At the r2SCAN level, CdZn₉ (Amm2) (at 5 GPa) shows a longest distance from Cd to its first shell of neighbours of 2.822 Å and a change in volume of -4.849 %.
According to PBEsol, TaNbO5 (P2/m) (+1.12% shear strain between [010] and [100]) has an energy relative to the unstrained cell of 0.297 meV/atom and a shear stress of 0.684 GPa.
At the WC level, GeSc2Te4 (I-4m2) shows a calculated band gap of 0.19 eV.
At the PBEsol level, a 2D slab of C (in-plane strain: +0.8%, biaxial) shows a lowest optical phonon at the zone centre (negative if imaginary) of 879.3 cm⁻¹.
At the PBE level, HfGeSi₂N₄O₂ (P1) (same cell size and shape as TiGeSi₂N₄O₂) (remark: doubtful) shows a hole mass (harmonic mean over directions) of 4.376 m_e.
According to WC, InGaBi2 (P-4m2) has a calculated band gap of 0.00 eV.
According to HSE06@PBE, GeSiO₄ (P2₁) (at 12 GPa) has a calculated smallest direct gap of 5.986 eV.
At the LDA level, MgLi₂Sn (Fm3̄m) (remark: without LO-TO splitting) shows a top optical phonon of 347 cm-1.
According to PBEsol, PdCrO2 (C2/m) (+1% biaxial strain in the (001) plane) has a volume of 10.9 Å³/atom.
At the r2SCAN level, InGaAl₂Se₆ (Cm) ((001) biaxial strain, ε = -1.2%) shows an energy relative to the unstrained cell of 2.285 meV/atom and a mean in-plane stress, positive in tension of -1.028 GPa.
At the LAK level, LaAgSTe (P21/c) (+1.6% biaxial strain in the (010) plane, other dimensions held) shows a calculated band gap of 1.12 eV.
According to PBE, Ag₃IBr₂ (P3̄m1) has an elastic constant C33 of 46.82 GPa and an elastic constant C44 of 9.34 GPa.